Within r2SCAN+rVV10, a V atom (in C6H14O3V; bonded to 3 O, and to 2 O of the surface) of the adsorbed product of the step O-H* + VO(OiPr)3 → O-VO(OiPr)2* + iPrOH on hydroxylated monoclinic HfO2(-111), with 2.3 terminal OH and 2.3 bridging OH per nm² (coverage 0.76 per nm²) (remark: the product may have lower forms) is found to have a shortest V–O bond length of 1.59 angstrom, a longest V–O bond of 1.89 angstrom, a shortest V–O bond length to the surface of 1.72 angstrom, a max. V-O bond length (adsorbate-substrate) of 2.17 angstrom and a vertical position with respect to the top non-H surface atom prior to adsorption of 0.7 angstrom.